Relaxed structures from a DFT study of interstitial H at the Ga core of the Frank partial of vacancy type in GaAs (F-43m)

They can include metastable forms and reference structures, such as a clean host or a free molecule. Learned potentials proposed many of the starting structures, and made any amorphous part.

The defect in the dipole's cell (As308Ga308H, charge +1), relaxed in r2SCAN:
617
Lattice="21.3215 -21.2769 -1.8854 20.0624 21.2769 1.9412 0 0 16.0337" pbc="T T T"
As 23.968 -11.876 0.05
Ga 26.288 -11.046 0.028
As 26.29 -8.589 0.033
Ga 28.537 -7.628 0.008
As 33.068 -7.465 0.031
Ga 7.863 -6.632 0.044
As 28.513 -5.219 0.021
Ga 24.008 -4.549 0.04
As 7.915 -4.164 0.032
Ga 30.558 -3.897 0.041
Ga 10.279 -3.612 -0.032
Ga 3.354 -2.955 0.03
As 24.094 -2.114 0.038
Ga 26.35 -1.229 0.017
As 3.495 -0.471 0.042
As 37.713 -0.361 0.049
As 19.107 -18.343 0.093
Ga 21.496 -17.578 0.094
As 21.583 -15.116 0.073
Ga 23.941 -14.339 0.06
Ga 16.95 -14.094 0.078
As 17.001 -11.631 0.071
Ga 19.349 -10.946 0.065
Ga 12.429 -10.39 0.081
As 19.379 -8.497 0.062
As 12.447 -7.938 0.09
Ga 21.702 -7.755 0.052
Ga 14.816 -7.383 0.06
Ga 35.279 -6.292 0.057
As 21.708 -5.31 0.052
As 14.849 -4.953 0.061
Ga 17.195 -4.325 0.067
As 35.296 -3.767 0.066
Ga 37.648 -2.862 0.057
As 17.248 -1.907 0.089
Ga 29.478 -1.747 0.088
Ga 19.561 -1.171 0.069
Ga 12.705 -0.592 0.095
Ga 14.959 2.117 0.216
As 12.604 1.738 0.871
Ga 9.472 7.562 1.785
As 7.359 6.181 1.938
As 14.092 7.651 1.923
As 9.532 10.021 1.875
Ga 11.684 11.322 1.911
Ga 27.459 -14.294 2.035
As 27.473 -11.792 2.04
Ga 29.687 -10.632 2.015
As 29.76 -8.168 2.032
Ga 25.15 -7.773 2.04
Ga 31.893 -6.802 2.041
As 25.148 -5.322 2.041
Ga 27.407 -4.402 2.025
As 31.891 -4.288 2.043
As 4.504 -3.833 2.032
Ga 6.893 -3.161 2.033
As 27.706 -1.966 2.036
Ga 22.994 -1.248 2.048
As 7.172 -0.649 2.022
Ga 4.812 0.319 2.021
Ga 31.906 0.985 2.044
As 22.995 1.179 2.043
Ga 25.301 1.956 2.031
As 4.968 2.819 2.01
As 32.157 3.478 2.026
Ga 7.376 3.606 2.017
Ga 34.542 4.045 2.029
As 25.296 4.362 2.024
As 18.539 4.523 2.043
Ga 27.635 4.934 2.03
Ga 20.825 5.304 2.025
As 34.652 6.527 2.016
As 27.72 7.366 2.006
As 20.844 7.743 1.992
Ga 30.088 7.906 2.033
Ga 23.156 8.483 1.996
Ga 16.337 8.578 1.962
As 30.119 10.351 2.008
As 23.186 10.926 1.982
As 16.308 11.019 1.95
Ga 25.524 11.609 1.989
Ga 18.612 11.862 1.964
As 25.561 14.056 1.978
As 18.637 14.319 1.955
Ga 20.977 15.104 1.966
As 21.045 17.563 1.959
As 22.679 -18.407 2.102
Ga 17.939 -17.486 2.094
As 25.117 -15.148 2.067
As 18.063 -15.009 2.081
Ga 20.425 -14.275 2.078
As 20.479 -11.813 2.068
As 13.546 -11.328 2.072
Ga 22.816 -11.046 2.056
Ga 15.9 -10.71 2.074
As 22.84 -8.589 2.053
As 15.923 -8.261 2.074
As 8.956 -7.553 2.058
Ga 18.271 -7.62 2.067
Ga 11.307 -6.954 2.065
As 18.296 -5.184 2.071
As 11.325 -4.473 2.07
Ga 20.61 -4.453 2.06
Ga 13.734 -4.11 2.067
Ga 34.055 -2.963 2.051
As 20.69 -2.017 2.062
As 13.709 -1.716 2.075
Ga 16.086 -1.074 2.081
As 34.076 -0.319 2.052
Ga 38.954 0.455 2.054
As 16.261 1.316 2.092
Ga 18.527 2.094 2.061
Ga 13.995 5.258 2.126
As 11.571 4.742 2.536
As 12.749 1.499 3.386
As 10.849 6.879 3.662
Ga 12.896 8.273 3.905
As 12.891 10.706 3.923
As 15.153 14.235 3.949
As 19.969 20.875 3.948
Ga 26.276 -11.044 4.045
As 26.282 -8.584 4.046
As 12.448 -7.93 4.045
Ga 28.514 -7.59 4.028
As 33.076 -7.476 4.044
As 28.499 -5.19 4.038
Ga 24.013 -4.55 4.049
Ga 30.554 -3.887 4.041
Ga 3.354 -2.958 4.029
Ga 29.54 -1.704 4.021
As 3.501 -0.475 4
Ga 1.163 0.397 3.996
As 30.535 0.497 4.036
Ga 35.369 0.519 4.047
As 26.402 1.156 4.047
Ga 21.864 2.02 4.048
Ga 15.045 2.111 4.027
As 8.555 2.614 4.045
As 35.617 3.051 4.032
Ga 3.75 3.652 3.996
As 28.734 4.121 4.045
As 21.913 4.453 4.037
Ga 31.118 4.488 4.045
Ga 24.216 5.197 4.044
Ga 17.432 5.345 4.045
As 31.209 6.946 4.019
Ga 33.572 7.492 4.023
As 24.268 7.626 4.001
As 17.439 7.777 3.986
Ga 26.605 8.283 3.989
Ga 19.733 8.585 3.997
As 26.639 10.716 3.987
As 19.748 11.033 3.975
Ga 29.009 11.269 4.008
Ga 15.132 11.759 3.955
Ga 22.073 11.798 3.983
As 22.119 14.254 3.972
Ga 24.472 14.972 3.983
Ga 17.468 15.123 3.957
As 17.506 17.594 3.951
Ga 19.874 18.398 3.958
As 19.106 -18.342 4.102
Ga 21.495 -17.581 4.107
As 21.581 -15.119 4.085
Ga 23.938 -14.342 4.074
Ga 16.945 -14.101 4.082
As 23.961 -11.878 4.063
As 17.001 -11.637 4.075
Ga 19.348 -10.948 4.072
Ga 12.434 -10.382 4.06
As 19.381 -8.499 4.069
Ga 21.704 -7.756 4.059
Ga 14.813 -7.365 4.084
Ga 7.854 -6.623 4.059
Ga 35.276 -6.275 4.058
As 21.712 -5.311 4.061
As 14.84 -4.929 4.093
Ga 17.19 -4.323 4.076
As 7.899 -4.154 4.063
As 35.284 -3.744 4.053
Ga 37.64 -2.854 4.064
As 24.102 -2.115 4.053
As 17.248 -1.905 4.066
Ga 19.56 -1.165 4.056
Ga 26.358 -1.222 4.061
Ga 12.71 -0.785 4.135
As 37.712 -0.356 4.055
Ga 8.246 0.114 4.147
As 19.566 1.264 4.09
As 15.172 4.503 4.087
Ga 10.268 -3.636 4.176
Ga 11.029 3.09 4.251
As 10.353 -1.218 4.816
Ga 28.616 1.83 4.799
Ga 9.559 7.32 5.786
As 9.598 9.87 5.832
As 7.347 6.144 5.901
As 13.994 7.52 5.938
Ga 11.685 11.301 5.926
Ga 27.494 -14.314 6.047
As 27.488 -11.808 6.036
Ga 29.716 -10.675 5.957
As 29.774 -8.195 6.004
Ga 31.89 -6.791 6.038
Ga 27.408 -4.386 6.046
As 31.889 -4.273 6.046
As 4.469 -3.847 6.042
As 27.75 -1.955 6.045
As 34.126 -0.338 6.049
Ga 4.664 0.34 6.03
Ga 31.936 0.875 6.04
Ga 25.221 1.919 6.039
As 4.952 2.821 5.999
As 32.153 3.416 6.029
Ga 7.376 3.598 6.017
Ga 34.526 4.03 6.034
As 25.34 4.346 6.028
Ga 27.666 5.069 6.025
Ga 20.806 5.293 6.042
As 34.648 6.516 6.026
As 27.708 7.465 6.012
As 20.856 7.734 5.998
Ga 30.102 7.894 6.015
Ga 16.25 8.509 5.981
Ga 23.164 8.485 6.003
As 30.13 10.346 6.007
As 23.186 10.925 5.989
As 16.284 10.972 5.963
Ga 25.528 11.591 5.996
Ga 18.591 11.84 5.975
As 25.56 14.043 5.99
As 18.628 14.303 5.964
Ga 20.969 15.095 5.972
As 21.043 17.558 5.963
As 22.691 -18.406 6.114
Ga 17.937 -17.485 6.101
As 25.136 -15.149 6.075
As 18.06 -15.006 6.089
Ga 20.422 -14.274 6.086
As 20.477 -11.811 6.077
As 13.536 -11.307 6.077
Ga 22.812 -11.043 6.067
Ga 15.898 -10.724 6.078
As 22.84 -8.585 6.064
As 15.925 -8.28 6.076
Ga 25.149 -7.766 6.051
As 8.97 -7.559 6.058
Ga 18.269 -7.625 6.074
Ga 11.357 -7.083 6.076
As 25.152 -5.315 6.054
As 18.292 -5.191 6.076
As 11.411 -4.658 6.083
Ga 20.605 -4.46 6.065
Ga 13.747 -4.007 6.1
Ga 6.835 -3.162 6.064
Ga 34.069 -2.959 6.054
As 20.661 -2.026 6.067
As 13.857 -1.564 6.142
Ga 22.97 -1.259 6.055
Ga 16.207 -1.032 6.087
As 6.923 -0.634 6.084
Ga 38.965 0.453 6.059
As 22.946 1.168 6.05
As 16.061 1.37 6.134
Ga 18.393 2.109 6.079
As 18.509 4.534 6.069
Ga 13.899 5.072 6.073
As 12.11 3.428 6.384
As 10.383 -1.183 7.342
Ga 28.616 1.832 7.273
As 10.705 6.857 7.843
Ga 12.83 8.194 7.936
As 12.875 10.656 7.935
Ga 26.289 -11.045 8.044
As 26.291 -8.586 8.049
Ga 28.539 -7.623 8.023
As 33.07 -7.463 8.046
As 28.513 -5.213 8.038
As 7.915 -4.164 8.048
Ga 10.279 -3.612 7.985
Ga 3.354 -2.955 8.047
Ga 29.541 -1.705 8.049
Ga 26.355 -1.217 8.022
Ga 8.333 0.209 7.963
Ga 1.161 0.399 8.035
As 30.533 0.498 8.042
As 26.403 1.161 8.033
As 8.586 2.821 8.045
As 35.616 3.048 8.038
Ga 3.77 3.652 8.005
As 28.733 4.127 8.01
As 21.921 4.451 8.04
Ga 31.119 4.489 8.01
Ga 24.221 5.196 8.013
As 31.209 6.948 8.016
Ga 33.568 7.507 8.02
As 24.266 7.625 8.012
As 17.448 7.775 7.981
Ga 26.603 8.28 8.031
Ga 19.74 8.582 7.992
As 26.636 10.712 8.011
As 19.749 11.029 7.981
Ga 29.003 11.267 8.002
Ga 15.111 11.748 7.957
Ga 22.071 11.794 7.99
As 15.144 14.236 7.951
As 22.11 14.248 7.98
Ga 24.459 14.961 7.987
Ga 17.464 15.123 7.963
As 17.505 17.596 7.955
Ga 19.879 18.401 7.965
As 19.995 20.879 7.956
As 19.107 -18.342 8.105
Ga 21.496 -17.578 8.11
As 21.583 -15.116 8.088
Ga 23.941 -14.338 8.076
Ga 16.95 -14.094 8.092
As 23.969 -11.875 8.066
As 17.002 -11.631 8.086
Ga 19.349 -10.946 8.081
Ga 12.429 -10.39 8.091
As 19.38 -8.497 8.079
As 12.447 -7.938 8.105
Ga 21.702 -7.754 8.069
Ga 14.816 -7.383 8.075
Ga 7.863 -6.632 8.059
Ga 35.275 -6.274 8.066
As 21.709 -5.309 8.069
As 14.849 -4.953 8.077
Ga 24.01 -4.548 8.057
Ga 17.195 -4.325 8.083
Ga 30.555 -3.89 8.051
As 35.283 -3.743 8.063
Ga 37.641 -2.855 8.071
As 24.101 -2.112 8.055
As 17.248 -1.907 8.105
Ga 19.561 -1.171 8.084
Ga 12.705 -0.592 8.111
As 3.496 -0.47 8.059
As 37.713 -0.357 8.064
Ga 35.37 0.517 8.051
As 19.572 1.259 8.054
Ga 21.868 2.017 8.056
As 15.113 4.519 8.117
Ga 17.388 5.346 8.079
Ga 14.96 2.116 8.233
Ga 10.732 4.351 8.16
As 12.605 1.738 8.887
Ga 9.472 7.562 9.802
As 14.093 7.651 9.94
As 9.533 10.021 9.891
Ga 11.685 11.323 9.927
Ga 29.686 -10.632 10.03
As 29.76 -8.168 10.047
Ga 27.407 -4.402 10.043
As 4.505 -3.833 10.049
As 27.705 -1.966 10.04
As 7.172 -0.65 10.04
As 34.076 -0.319 10.046
Ga 4.812 0.319 10.037
Ga 31.906 0.985 10.034
Ga 25.301 1.956 10.05
As 4.968 2.819 10.026
As 32.157 3.479 10.032
Ga 7.377 3.606 10.034
Ga 34.542 4.045 10.035
As 25.296 4.363 10.037
Ga 27.635 4.934 10.026
Ga 20.825 5.304 10.043
As 7.359 6.181 9.954
As 34.652 6.527 10.025
As 27.72 7.367 10.019
As 20.845 7.743 10.009
Ga 30.088 7.907 9.998
Ga 23.156 8.483 10.013
Ga 16.338 8.577 9.978
As 30.119 10.352 10.007
As 23.186 10.926 9.999
As 16.309 11.018 9.964
Ga 25.524 11.61 10.005
Ga 18.612 11.862 9.98
As 25.561 14.056 9.994
As 18.638 14.319 9.971
Ga 20.977 15.104 9.982
As 21.045 17.564 9.975
As 22.68 -18.407 10.119
Ga 17.948 -17.488 10.109
As 25.117 -15.148 10.083
As 18.063 -15.008 10.097
Ga 20.427 -14.275 10.093
Ga 27.459 -14.293 10.051
As 20.48 -11.812 10.084
As 27.473 -11.792 10.056
As 13.55 -11.319 10.086
Ga 22.817 -11.046 10.072
Ga 15.904 -10.704 10.089
As 22.841 -8.588 10.07
As 15.925 -8.257 10.09
Ga 25.15 -7.773 10.056
As 8.957 -7.555 10.071
Ga 18.273 -7.617 10.084
Ga 11.308 -6.955 10.08
Ga 31.893 -6.802 10.055
As 25.149 -5.322 10.058
As 18.297 -5.182 10.088
As 11.325 -4.473 10.086
Ga 20.611 -4.452 10.076
As 31.89 -4.288 10.053
Ga 13.735 -4.11 10.083
Ga 6.894 -3.162 10.05
Ga 34.055 -2.963 10.06
As 20.69 -2.016 10.078
As 13.709 -1.716 10.091
Ga 22.995 -1.247 10.063
Ga 16.086 -1.074 10.097
Ga 38.954 0.455 10.065
As 22.996 1.179 10.063
As 16.261 1.316 10.109
Ga 18.527 2.094 10.079
As 18.539 4.522 10.06
Ga 13.995 5.258 10.143
As 11.571 4.742 10.552
As 12.748 1.499 11.403
As 10.849 6.879 11.678
Ga 12.896 8.273 11.922
As 12.89 10.706 11.94
Ga 28.512 -7.595 12.043
Ga 3.354 -2.958 12.045
Ga 29.477 -1.745 11.982
As 3.501 -0.475 12.017
Ga 1.163 0.397 12.012
As 30.526 0.449 12.028
Ga 35.367 0.508 12.025
Ga 15.045 2.111 12.044
As 35.62 3.044 12.039
Ga 3.751 3.651 12.012
Ga 31.073 4.585 11.955
As 31.202 7.013 12.01
Ga 33.582 7.503 12.026
As 24.27 7.625 12.018
As 17.439 7.777 12.003
Ga 26.606 8.283 12.002
Ga 19.734 8.585 12.014
As 26.64 10.715 12.003
As 19.748 11.033 11.992
Ga 29.01 11.266 12.014
Ga 15.132 11.759 11.966
Ga 22.073 11.798 12
As 15.153 14.235 11.954
As 22.119 14.254 11.989
Ga 24.472 14.972 12
Ga 17.468 15.123 11.972
As 17.506 17.594 11.962
Ga 19.874 18.398 11.973
As 19.969 20.875 11.965
As 19.108 -18.344 12.118
Ga 21.498 -17.582 12.123
As 21.581 -15.119 12.101
Ga 23.938 -14.343 12.091
Ga 16.966 -14.08 12.099
As 23.96 -11.879 12.08
As 17.009 -11.622 12.092
Ga 26.275 -11.046 12.061
Ga 19.356 -10.94 12.089
Ga 12.436 -10.379 12.077
As 26.28 -8.586 12.063
As 19.384 -8.493 12.086
As 12.449 -7.927 12.062
Ga 21.707 -7.754 12.076
As 33.073 -7.478 12.059
Ga 14.815 -7.363 12.101
Ga 7.856 -6.628 12.076
Ga 35.281 -6.293 12.068
As 21.713 -5.309 12.078
As 28.499 -5.197 12.055
As 14.84 -4.928 12.11
Ga 24.014 -4.55 12.066
Ga 17.191 -4.322 12.093
As 7.9 -4.157 12.08
Ga 30.556 -3.894 12.052
As 35.296 -3.768 12.05
Ga 37.647 -2.861 12.078
As 24.097 -2.115 12.071
As 17.248 -1.904 12.083
Ga 19.561 -1.165 12.072
Ga 26.353 -1.233 12.067
As 37.711 -0.36 12.07
As 26.413 1.148 12.062
As 19.567 1.265 12.109
Ga 21.865 2.02 12.067
As 8.555 2.614 12.062
As 28.722 4.108 12.052
As 15.172 4.503 12.104
As 21.916 4.453 12.054
Ga 24.219 5.196 12.059
Ga 17.432 5.345 12.062
Ga 10.268 -3.637 12.193
Ga 12.71 -0.785 12.151
Ga 8.247 0.113 12.164
Ga 11.029 3.09 12.268
As 10.353 -1.219 12.832
Ga 28.629 1.817 12.824
Ga 9.559 7.32 13.803
As 9.598 9.869 13.848
As 7.347 6.144 13.917
Ga 11.684 11.3 13.942
Ga 29.716 -10.677 13.973
As 29.771 -8.198 14.021
Ga 4.665 0.339 14.047
H 31.923 2.305 14.041
As 4.952 2.821 14.016
Ga 7.376 3.598 14.034
As 32.177 3.826 14.044
As 25.342 4.342 14.045
Ga 27.667 5.064 14.041
As 34.666 6.551 14.043
As 13.993 7.52 13.955
As 27.706 7.46 14.029
As 20.857 7.735 14.015
Ga 30.091 7.914 14.032
Ga 16.249 8.51 13.997
Ga 23.166 8.485 14.02
As 30.129 10.359 14.024
As 23.187 10.925 14.006
As 16.283 10.973 13.978
Ga 25.529 11.59 14.013
Ga 18.591 11.84 13.991
As 25.561 14.042 14.007
As 18.628 14.303 13.98
Ga 20.969 15.095 13.989
As 21.043 17.558 13.979
As 22.691 -18.406 14.131
Ga 17.946 -17.487 14.12
As 25.136 -15.149 14.092
As 18.06 -15.006 14.107
Ga 20.423 -14.274 14.104
Ga 27.494 -14.315 14.064
As 20.478 -11.811 14.095
As 27.487 -11.809 14.053
As 13.54 -11.298 14.096
Ga 22.813 -11.044 14.084
Ga 15.903 -10.718 14.098
As 22.839 -8.586 14.081
As 15.926 -8.276 14.094
Ga 25.148 -7.768 14.069
As 8.971 -7.562 14.078
Ga 18.271 -7.623 14.092
Ga 11.357 -7.084 14.094
Ga 31.885 -6.797 14.055
As 25.151 -5.317 14.071
As 18.293 -5.189 14.094
As 11.411 -4.658 14.1
Ga 20.605 -4.459 14.082
Ga 27.408 -4.39 14.063
As 31.885 -4.273 14.063
Ga 13.747 -4.007 14.117
As 4.469 -3.848 14.058
Ga 6.835 -3.163 14.081
Ga 34.107 -3.044 14.072
As 20.659 -2.025 14.084
As 27.745 -1.96 14.062
Ga 22.967 -1.258 14.072
Ga 16.207 -1.032 14.104
As 6.923 -0.635 14.1
As 34.201 -0.431 14.066
Ga 31.862 0.254 14.057
Ga 38.962 0.452 14.076
As 22.953 1.168 14.067
Ga 25.232 1.913 14.056
Ga 18.392 2.109 14.096
Ga 34.625 4.069 14.051
As 18.509 4.535 14.087
Ga 13.898 5.072 14.089
Ga 20.808 5.294 14.059
As 13.858 -1.564 14.159
As 16.061 1.37 14.151
As 12.109 3.429 14.401
Ga 28.629 1.819 15.284
As 10.383 -1.183 15.358
As 10.705 6.857 15.859
Ga 8.333 0.209 15.98
Ga 3.771 3.652 16.022
As 28.721 4.115 16.036
Ga 24.224 5.195 16.032
As 24.268 7.624 16.03
As 17.447 7.777 15.998
Ga 12.83 8.194 15.952
Ga 19.74 8.583 16.008
As 12.874 10.656 15.952
As 26.636 10.711 16.029
As 19.748 11.03 15.997
Ga 29.004 11.264 16.029
Ga 15.111 11.745 15.974
Ga 22.071 11.794 16.007
As 15.145 14.231 15.968
As 22.11 14.248 15.997
Ga 24.459 14.961 16.004
Ga 17.464 15.12 15.98
As 17.507 17.593 15.972
Ga 19.881 18.4 15.982
As 19.993 20.878 15.973
Ga 1.161 0.398 16.052
As 30.525 0.45 16.084
Ga 35.368 0.506 16.106
As 26.413 1.152 16.051
As 19.573 1.259 16.069
Ga 21.869 2.017 16.072
As 8.585 2.821 16.062
As 35.62 3.041 16.065
As 15.113 4.52 16.133
As 21.923 4.451 16.056
Ga 31.074 4.583 16.132
Ga 17.388 5.347 16.096
As 31.202 7.013 16.058
Ga 33.578 7.518 16.051
Ga 26.604 8.28 16.052
Ga 10.732 4.351 16.177
